Calculated properties

r2SCAN predicts that an O atom (bonded to 2 In and 1 Zn; to 2 In and 2 Zn without the defect; 2.66 Å from the defect) at an O vacancy (charge +2; the missing O was bonded to 1 In and 4 Zn; nearest metals Zn at 2.0 Å, Zn at 2.1 Å, Zn at 2.3 Å, In at 2.4 Å and Zn at 3.0 Å) in a-In-Zn-O (cation ratio In:Zn = 1:3) (remark: not checked against measurements; a learned potential made the glass; includes a lasting rearrangement of the glass; without the cell's charged background, about 0.2 eV higher per unit of positive charge; with the core hole its sign may differ) has an O 1s binding energy shift in the initial-state approximation, relative to the O mean in the pristine film of -0.04 eV and an initial-state contribution to the O 1s binding energy shift, referenced to the same atom with no defect present of -0.27 eV.
r2SCAN gives an O atom (bonded to 4 In; 2.51 Å from the defect) at interstitial H (charge -1; as H on metal; nearest metals In at 1.8 Å, In at 1.9 Å, In at 3.0 Å, In at 3.1 Å and In at 3.1 Å) in a-In-Ga-O (cation ratio In:Ga = 3:1) (remark: not checked against measurements; a learned potential made the glass; usually not the lowest form at this charge; without the cell's charged background, about 0.2 eV higher per unit of positive charge; with the core hole its sign may differ) an O 1s binding energy shift in the initial-state approximation, relative to the O mean in the pristine film of -0.28 eV and an initial-state contribution to the O 1s binding energy shift, referenced to the same atom with no defect present of -0.29 eV.
r2SCAN predicts that an O atom (bonded to 3 In; 3.34 Å from the defect) at interstitial H (charge -1; as a hydroxyl; nearest metals In at 2.4 Å, In at 2.6 Å, In at 2.6 Å, In at 2.9 Å and In at 2.9 Å) in In2O3 with an amorphous structure (remark: not checked against measurements; a learned potential made the glass; it may ionize in a larger cell; metals trap two of the electrons, and in HSE06 such forms are almost never as stable as charge +1; includes a lasting rearrangement of the glass; without the cell's charged background, about 0.2 eV higher per unit of positive charge; with the core hole its sign may differ) has an O 1s binding energy shift in the initial-state approximation, relative to the O mean in the pristine film of -0.21 eV and an initial-state contribution to the O 1s binding energy shift, referenced to the same atom with no defect present of -0.15 eV.
r2SCAN predicts that an O atom (bonded to 1 Ga and 2 Zn; 3.18 Å from the defect) at an O vacancy holding one H (charge +1; as H on metal; the missing O was bonded to 2 Ga and 1 Zn; nearest metals Ga at 1.8 Å, Zn at 2.1 Å, Ga at 2.7 Å, Ga at 3.6 Å and Ga at 3.6 Å) in amorphous Ga-Zn oxide (Ga:Zn = 2:1) (remark: not checked against measurements; a learned potential made the glass; without the cell's charged background, about 0.2 eV higher per unit of positive charge; with the core hole its sign may differ) has an O 1s binding energy shift in the initial-state approximation, relative to the O mean in the pristine film of -0.46 eV and an initial-state contribution to the O 1s binding energy shift, referenced to the same atom with no defect present of 0.32 eV.
r2SCAN gives an O atom (bonded to 1 In, 2 Ga and 1 Zn; 3.43 Å from the defect) at an O vacancy (charge 0; the missing O was bonded to 2 In and 2 Ga; nearest metals Ga at 1.6 Å, In at 2.0 Å, In at 2.2 Å, Ga at 2.2 Å and Zn at 3.5 Å) in amorphous In-Ga-Zn oxide (In:Ga:Zn = 2:3:1) (remark: not checked against measurements; a learned potential made the glass; with the core hole its sign may differ) an O 1s binding energy shift in the initial-state approximation, relative to the O mean in the pristine film of 0.23 eV and an initial-state contribution to the O 1s binding energy shift, referenced to the same atom with no defect present of -0.05 eV.
r2SCAN gives an O atom (bonded to 1 Ga and 3 Zn; 3.35 Å from the defect) at interstitial H (charge -1; as a hydroxyl; nearest metals Zn at 2.4 Å, Zn at 2.6 Å, Zn at 2.7 Å, Zn at 2.7 Å and Zn at 2.7 Å) in amorphous Ga-Zn oxide (Ga:Zn = 1:5) (remark: not checked against measurements; a learned potential made the glass; metals trap two of the electrons, and in HSE06 such forms are almost never as stable as charge +1; includes a lasting rearrangement of the glass; without the cell's charged background, about 0.2 eV higher per unit of positive charge; with the core hole its sign may differ) an O 1s binding energy shift in the initial-state approximation, relative to the O mean in the pristine film of 0.20 eV and an initial-state contribution to the O 1s binding energy shift, referenced to the same atom with no defect present of -0.09 eV.
r2SCAN predicts that an O atom (bonded to 2 In and 1 Ga; 3.10 Å from the defect) at an O vacancy with one H 3.4 Å away (charge +1; as H on metal; the missing O was bonded to 1 In and 3 Ga; the metals nearest to the vacant site are Ga at 1.8 Å, Ga at 2.0 Å, Ga at 2.2 Å, In at 2.7 Å and Ga at 3.3 Å) in a-In-Ga-O (cation ratio In:Ga = 1:2) (remark: not checked against measurements; a learned potential made the glass; without the cell's charged background, about 0.2 eV higher per unit of positive charge; with the core hole its sign may differ) has an O 1s binding energy shift in the initial-state approximation, relative to the O mean in the pristine film of -0.02 eV and an initial-state contribution to the O 1s binding energy shift, referenced to the same atom with no defect present of -0.01 eV.
r2SCAN predicts that an O atom (neighbours Ga at 1.85 Å (which has 4 O), Ga at 1.95 Å (4 O), In at 2.19 Å (6 O), Zn at 2.29 Å (4 O)) in amorphous mixed oxide of indium, gallium and zinc in the atomic proportions 2:1:1 (quenched structure 8, no defects) (remark: not checked against measurements; a learned potential made the glass) has an O 1s binding energy shift in the initial-state approximation, relative to the O mean in the pristine film of 0.96 eV.
r2SCAN gives an O atom (bonded to 2 In and 2 Zn; 2.86 Å from the defect) at an O vacancy holding one H (charge +1; as H on metal; the missing O was bonded to 2 In and 2 Zn; nearest metals Zn at 1.9 Å, In at 2.2 Å, In at 2.4 Å, Zn at 2.7 Å and Zn at 3.6 Å) in a-In-Zn-O (cation ratio In:Zn = 1:5) (remark: not checked against measurements; a learned potential made the glass; without the cell's charged background, about 0.2 eV higher per unit of positive charge; with the core hole its sign may differ) an O 1s binding energy shift in the initial-state approximation, relative to the O mean in the pristine film of 0.66 eV and an initial-state contribution to the O 1s binding energy shift, referenced to the same atom with no defect present of 0.00 eV.
r2SCAN predicts that an O atom (bonded to 3 In and 1 Zn; 3.78 Å from the defect) at an O vacancy holding one H (charge -1; as H on metal; the missing O was bonded to 1 Ga and 3 Zn; nearest metals Zn at 1.5 Å, Ga at 1.7 Å, Zn at 2.0 Å, Zn at 2.3 Å and Ga at 3.5 Å) in amorphous In-Ga-Zn oxide (In:Ga:Zn = 1:3:6) (remark: not checked against measurements; a learned potential made the glass; metals trap two of the electrons, and in HSE06 such forms are almost never as stable as charge +1; without the cell's charged background, about 0.2 eV higher per unit of positive charge; with the core hole its sign may differ) has an O 1s binding energy shift in the initial-state approximation, relative to the O mean in the pristine film of -0.29 eV and an initial-state contribution to the O 1s binding energy shift, referenced to the same atom with no defect present of -0.13 eV.
r2SCAN predicts that an O atom (bonded to 1 In and 2 Zn; 3.20 Å from the defect) at interstitial H (charge -1; as H on metal; nearest metals In at 1.8 Å, Zn at 2.6 Å, In at 3.1 Å, Zn at 3.1 Å and Zn at 3.1 Å) in a-In-Zn-O (cation ratio In:Zn = 1:1) (remark: not checked against measurements; a learned potential made the glass; usually not the lowest form at this charge; without the cell's charged background, about 0.2 eV higher per unit of positive charge; with the core hole its sign may differ) has an O 1s binding energy shift in the initial-state approximation, relative to the O mean in the pristine film of -0.72 eV and an initial-state contribution to the O 1s binding energy shift, referenced to the same atom with no defect present of -0.07 eV.
r2SCAN predicts that an O atom (neighbours Zn at 1.90 Å (which has 4 O), In at 2.07 Å (5 O), In at 2.11 Å (5 O); 2.89 Å from the defect) at an O vacancy (charge +2; the missing O was bonded to 3 In and 1 Zn; nearest metals Zn at 2.1 Å, In at 2.5 Å, In at 2.6 Å, In at 2.8 Å and Zn at 3.1 Å) in amorphous mixed oxide of indium, gallium and zinc in the atomic proportions 5:1:3 (remark: not checked against measurements; a learned potential made the glass; includes a lasting rearrangement of the glass; without the cell's charged background, about 0.2 eV higher per unit of positive charge; with the core hole its sign may differ) has an O 1s binding energy shift in the initial-state approximation, relative to the O mean in the pristine film of -0.70 eV and an initial-state contribution to the O 1s binding energy shift, referenced to the same atom with no defect present of -0.66 eV.
r2SCAN predicts that an O atom (bonded to 1 In, 1 Ga and 1 Zn; to 1 In, 1 Ga and 2 Zn without the defect; 2.11 Å from the defect) at an O vacancy (charge +2; the missing O was bonded to 1 In and 2 Zn; nearest metals Zn at 2.0 Å, Zn at 2.4 Å, In at 2.7 Å, Ga at 3.1 Å and Ga at 3.5 Å) in amorphous In-Ga-Zn oxide (In:Ga:Zn = 1:1:2) (remark: not checked against measurements; a learned potential made the glass; without the cell's charged background, about 0.2 eV higher per unit of positive charge; with the core hole its sign may differ) has an O 1s binding energy shift in the initial-state approximation, relative to the O mean in the pristine film of -0.14 eV and an initial-state contribution to the O 1s binding energy shift, referenced to the same atom with no defect present of 0.33 eV.
r2SCAN predicts that an O atom (bonded to 1 In and 3 Zn; 3.25 Å from the defect) at an O vacancy (charge 0; the missing O was bonded to 2 In and 2 Zn; nearest metals In at 1.5 Å, Zn at 1.9 Å, Zn at 2.4 Å, In at 2.5 Å and Zn at 2.9 Å) in a-In-Zn-O (cation ratio In:Zn = 1:2) (remark: not checked against measurements; a learned potential made the glass; includes a lasting rearrangement of the glass; with the core hole its sign may differ) has an O 1s binding energy shift in the initial-state approximation, relative to the O mean in the pristine film of 0.35 eV and an initial-state contribution to the O 1s binding energy shift, referenced to the same atom with no defect present of 0.07 eV.
r2SCAN predicts that an O atom (bonded to 2 In, 1 Ga and 1 Zn; 3.42 Å from the defect) at an O vacancy with one H 3.9 Å away (charge +1; as H on metal; the missing O was bonded to 1 In and 3 Zn; the metals nearest to the vacant site are Zn at 2.0 Å, Zn at 2.1 Å, Zn at 2.4 Å, In at 2.5 Å and In at 3.0 Å) in amorphous mixed oxide of indium, gallium and zinc in the atomic proportions 3:1:1 (remark: not checked against measurements; a learned potential made the glass; without the cell's charged background, about 0.2 eV higher per unit of positive charge; with the core hole its sign may differ) has an O 1s binding energy shift in the initial-state approximation, relative to the O mean in the pristine film of -0.13 eV and an initial-state contribution to the O 1s binding energy shift, referenced to the same atom with no defect present of -0.07 eV.
r2SCAN gives an O atom (bonded to 1 In and 2 Ga; 3.93 Å from the defect) at interstitial H (charge +1; as a hydroxyl; nearest metals Ga at 2.2 Å, Ga at 2.5 Å, In at 2.6 Å, Ga at 2.8 Å and Ga at 3.0 Å) in a-In-Ga-O (cation ratio In:Ga = 1:5) (remark: not checked against measurements; a learned potential made the glass; without the cell's charged background, about 0.2 eV higher per unit of positive charge; with the core hole its sign may differ) an O 1s binding energy shift in the initial-state approximation, relative to the O mean in the pristine film of 0.35 eV and an initial-state contribution to the O 1s binding energy shift, referenced to the same atom with no defect present of -0.03 eV.
r2SCAN gives an O atom (bonded to 1 In, 1 Ga and 2 Zn; 2.54 Å from the defect) at an O vacancy (charge +2; the missing O was bonded to 2 In and 2 Zn; nearest metals In at 2.2 Å, Zn at 2.5 Å, Zn at 2.5 Å, Zn at 2.9 Å and Zn at 3.2 Å) in amorphous mixed oxide of indium, gallium and zinc in the atomic proportions 5:1:6 (remark: not checked against measurements; a learned potential made the glass; includes a lasting rearrangement of the glass; without the cell's charged background, about 0.2 eV higher per unit of positive charge; with the core hole its sign may differ) an O 1s binding energy shift in the initial-state approximation, relative to the O mean in the pristine film of 0.34 eV and an initial-state contribution to the O 1s binding energy shift, referenced to the same atom with no defect present of 0.50 eV.
r2SCAN predicts that an O atom (bonded to 3 Ga; 3.14 Å from the defect) at an O vacancy holding two H (charge 0; as two H on metals; the missing O was bonded to 3 Ga; nearest metals Ga at 1.6 Å, Ga at 2.1 Å, Ga at 2.4 Å, In at 3.3 Å and Ga at 3.4 Å) in a-In-Ga-O (cation ratio In:Ga = 1:1) (remark: not checked against measurements; a learned potential made the glass; includes a lasting rearrangement of the glass; with the core hole its sign may differ) has an O 1s binding energy shift in the initial-state approximation, relative to the O mean in the pristine film of -0.01 eV and an initial-state contribution to the O 1s binding energy shift, referenced to the same atom with no defect present of 0.23 eV.
r2SCAN gives an O atom (bonded to 1 In and 3 Zn; 2.69 Å from the defect) at an O vacancy with one H 2.3 Å away (charge -1; as H on metal; the missing O was bonded to 2 In and 2 Zn; the metals nearest to the vacant site are Zn at 1.6 Å, In at 1.8 Å, Zn at 1.9 Å, In at 2.3 Å and Ga at 3.4 Å) in amorphous InGaZnO4 generated with a cooling rate of 270 K/ps (remark: not checked against measurements; a learned potential made the glass; it may ionize in a larger cell; metals trap two of the electrons, and in HSE06 such forms are almost never as stable as charge +1; without the cell's charged background, about 0.2 eV higher per unit of positive charge; with the core hole its sign may differ) an O 1s binding energy shift in the initial-state approximation, relative to the O mean in the pristine film of -0.12 eV and an initial-state contribution to the O 1s binding energy shift, referenced to the same atom with no defect present of -0.25 eV.
r2SCAN predicts that an O atom (bonded to 1 In, 2 Ga and 1 Zn; 3.75 Å from the defect) at an O vacancy holding two H (charge +2; as one H on metal and a hydroxyl; the missing O was bonded to 2 Ga and 1 Zn; nearest metals Ga at 1.6 Å, Zn at 2.7 Å, Ga at 2.8 Å, Ga at 2.8 Å and Ga at 3.1 Å) in amorphous In-Ga-Zn oxide (In:Ga:Zn = 1:2:1) (remark: not checked against measurements; a learned potential made the glass; without the cell's charged background, about 0.2 eV higher per unit of positive charge; with the core hole its sign may differ) has an O 1s binding energy shift in the initial-state approximation, relative to the O mean in the pristine film of 0.42 eV and an initial-state contribution to the O 1s binding energy shift, referenced to the same atom with no defect present of 0.20 eV.
r2SCAN predicts that an O atom (bonded to 1 In, 1 Ga and 1 Zn; 2.68 Å from the defect) at interstitial H (charge +1; as a hydroxyl; nearest metals Zn at 2.5 Å, Ga at 2.5 Å, Zn at 2.5 Å, In at 2.7 Å and In at 2.7 Å) in amorphous mixed oxide of indium, gallium and zinc in the atomic proportions 2:1:2 (remark: not checked against measurements; a learned potential made the glass; includes a lasting rearrangement of the glass; without the cell's charged background, about 0.2 eV higher per unit of positive charge; with the core hole its sign may differ) has an O 1s binding energy shift in the initial-state approximation, relative to the O mean in the pristine film of 0.11 eV and an initial-state contribution to the O 1s binding energy shift, referenced to the same atom with no defect present of 0.30 eV.
r2SCAN gives an O atom (bonded to 4 In and 1 Zn; 2.26 Å from the defect) at an O vacancy (charge +2; the missing O was bonded to 3 In; nearest metals In at 1.9 Å, In at 2.2 Å, In at 2.5 Å, In at 3.0 Å and In at 3.2 Å) in a-In-Zn-O (cation ratio In:Zn = 2:1) (remark: not checked against measurements; a learned potential made the glass; without the cell's charged background, about 0.2 eV higher per unit of positive charge; with the core hole its sign may differ) an O 1s binding energy shift in the initial-state approximation, relative to the O mean in the pristine film of 0.40 eV and an initial-state contribution to the O 1s binding energy shift, referenced to the same atom with no defect present of 0.33 eV.
r2SCAN gives an O atom (bonded to 3 Ga; 2.58 Å from the defect) at an O vacancy holding one H (charge -1; as H on metal; the missing O was bonded to 3 Ga; nearest metals Ga at 1.4 Å, Ga at 1.5 Å, Ga at 2.6 Å, Ga at 2.8 Å and Ga at 3.4 Å) in Ga2O3 with an amorphous structure (remark: not checked against measurements; a learned potential made the glass; the structure isn't a minimum in HSE06; metals trap two of the electrons; without the cell's charged background, about 0.2 eV higher per unit of positive charge; with the core hole its sign may differ) an O 1s binding energy shift in the initial-state approximation, relative to the O mean in the pristine film of -0.15 eV and an initial-state contribution to the O 1s binding energy shift, referenced to the same atom with no defect present of 0.14 eV.
r2SCAN gives an O atom (bonded to 2 In and 1 Ga; 3.80 Å from the defect) at interstitial H (charge -1; as a hydroxyl; nearest metals Zn at 2.4 Å, Ga at 2.5 Å, Ga at 2.5 Å, Ga at 2.6 Å and Zn at 3.3 Å) in amorphous mixed oxide of indium, gallium and zinc in the atomic proportions 2:1:3 (remark: not checked against measurements; a learned potential made the glass; metals trap two of the electrons, and in HSE06 such forms are almost never as stable as charge +1; includes a lasting rearrangement of the glass; without the cell's charged background, about 0.2 eV higher per unit of positive charge; with the core hole its sign may differ) an O 1s binding energy shift in the initial-state approximation, relative to the O mean in the pristine film of -0.15 eV and an initial-state contribution to the O 1s binding energy shift, referenced to the same atom with no defect present of 0.13 eV.
r2SCAN gives an O atom (bonded to 2 In and 1 Ga; 3.01 Å from the defect) at an O vacancy (charge +2; the missing O was bonded to 2 Ga and 1 Zn; nearest metals Ga at 1.9 Å, Zn at 2.1 Å, Ga at 2.6 Å, Ga at 3.2 Å and Zn at 3.3 Å) in amorphous mixed oxide of indium, gallium and zinc in the atomic proportions 1:3:2 (remark: not checked against measurements; a learned potential made the glass; without the cell's charged background, about 0.2 eV higher per unit of positive charge; with the core hole its sign may differ) an O 1s binding energy shift in the initial-state approximation, relative to the O mean in the pristine film of -0.32 eV and an initial-state contribution to the O 1s binding energy shift, referenced to the same atom with no defect present of 0.14 eV.
r2SCAN gives an O atom (bonded to 4 Ga; 3.18 Å from the defect) at an O vacancy (charge 0; the missing O was bonded to 3 Ga and 1 Zn; nearest metals Ga at 1.6 Å, Ga at 1.8 Å, Ga at 2.1 Å, Zn at 2.7 Å and Ga at 3.5 Å) in a-Ga-Zn-O (cation ratio Ga:Zn = 5:1) (remark: not checked against measurements; a learned potential made the glass; with the core hole its sign may differ) an O 1s binding energy shift in the initial-state approximation, relative to the O mean in the pristine film of -0.44 eV and an initial-state contribution to the O 1s binding energy shift, referenced to the same atom with no defect present of -0.21 eV.
r2SCAN predicts that an O atom (bonded to 3 In and 1 Ga; 2.76 Å from the defect) at an O vacancy holding two H (charge +2; as one H on metal and a hydroxyl; the missing O was bonded to 1 In and 2 Ga; nearest metals Ga at 2.0 Å, Ga at 2.1 Å, In at 2.4 Å, In at 3.0 Å and Ga at 3.7 Å) in amorphous In-Ga oxide (In:Ga = 2:1) (remark: not checked against measurements; a learned potential made the glass; without the cell's charged background, about 0.2 eV higher per unit of positive charge; with the core hole its sign may differ) has an O 1s binding energy shift in the initial-state approximation, relative to the O mean in the pristine film of 1.00 eV and an initial-state contribution to the O 1s binding energy shift, referenced to the same atom with no defect present of 0.41 eV.
r2SCAN predicts that an O atom (bonded to 2 Ga and 1 Zn; 2.76 Å from the defect) at interstitial H (charge +1; as a hydroxyl; nearest metals Zn at 2.4 Å, Zn at 2.4 Å, Zn at 2.5 Å, Zn at 2.7 Å and In at 2.7 Å) in amorphous mixed oxide of indium, gallium and zinc in the atomic proportions 1:1:4 (remark: not checked against measurements; a learned potential made the glass; without the cell's charged background, about 0.2 eV higher per unit of positive charge; with the core hole its sign may differ) has an O 1s binding energy shift in the initial-state approximation, relative to the O mean in the pristine film of 0.37 eV and an initial-state contribution to the O 1s binding energy shift, referenced to the same atom with no defect present of 0.03 eV.
r2SCAN gives an O atom (bonded to 2 In and 2 Zn; 3.52 Å from the defect) at an O vacancy with one H 4.4 Å away (charge -1; as H on metal; the missing O was bonded to 3 In; the metals nearest to the vacant site are In at 1.5 Å, In at 2.2 Å, Ga at 2.5 Å, In at 2.7 Å and In at 3.5 Å) in amorphous mixed oxide of indium, gallium and zinc in the atomic proportions 3:1:2 (remark: not checked against measurements; a learned potential made the glass; it may ionize in a larger cell; metals trap two of the electrons, and in HSE06 such forms are almost never as stable as charge +1; includes a lasting rearrangement of the glass; without the cell's charged background, about 0.2 eV higher per unit of positive charge; with the core hole its sign may differ) an O 1s binding energy shift in the initial-state approximation, relative to the O mean in the pristine film of -0.06 eV and an initial-state contribution to the O 1s binding energy shift, referenced to the same atom with no defect present of -0.03 eV.
r2SCAN predicts that an O atom (bonded to 2 In and 1 Ga; 3.59 Å from the defect) at an O vacancy holding one H (charge -1; as H on metal; the missing O was bonded to 2 In and 2 Ga; nearest metals Ga at 1.6 Å, In at 2.1 Å, Ga at 2.2 Å, In at 2.8 Å and Zn at 3.4 Å) in amorphous mixed oxide of indium, gallium and zinc in the atomic proportions 3:2:1 (remark: not checked against measurements; a learned potential made the glass; it may ionize in a larger cell; metals trap two of the electrons, and in HSE06 such forms are almost never as stable as charge +1; without the cell's charged background, about 0.2 eV higher per unit of positive charge; with the core hole its sign may differ) has an O 1s binding energy shift in the initial-state approximation, relative to the O mean in the pristine film of -0.21 eV and an initial-state contribution to the O 1s binding energy shift, referenced to the same atom with no defect present of 0.06 eV.
r2SCAN predicts that an O atom (bonded to 1 In and 2 Ga; 3.04 Å from the defect) at interstitial H (charge -1; as a hydroxyl; nearest metals Ga at 2.5 Å, In at 2.7 Å, In at 2.8 Å, In at 3.2 Å and Ga at 3.2 Å) in amorphous mixed oxide of indium, gallium and zinc in the atomic proportions 1:4:1 (remark: not checked against measurements; a learned potential made the glass; metals trap two of the electrons, and in HSE06 such forms are almost never as stable as charge +1; without the cell's charged background, about 0.2 eV higher per unit of positive charge; with the core hole its sign may differ) has an O 1s binding energy shift in the initial-state approximation, relative to the O mean in the pristine film of 0.10 eV and an initial-state contribution to the O 1s binding energy shift, referenced to the same atom with no defect present of -0.15 eV.
r2SCAN gives an O atom (bonded to 2 Ga and 2 Zn; 3.78 Å from the defect) at interstitial H (charge +1; as a hydroxyl; nearest metals Zn at 2.5 Å, Ga at 2.5 Å, Ga at 2.5 Å, Ga at 2.6 Å and Zn at 2.8 Å) in a-Ga-Zn-O (cation ratio Ga:Zn = 1:1) (remark: not checked against measurements; a learned potential made the glass; includes a lasting rearrangement of the glass; without the cell's charged background, about 0.2 eV higher per unit of positive charge; with the core hole its sign may differ) an O 1s binding energy shift in the initial-state approximation, relative to the O mean in the pristine film of 0.91 eV and an initial-state contribution to the O 1s binding energy shift, referenced to the same atom with no defect present of 0.19 eV.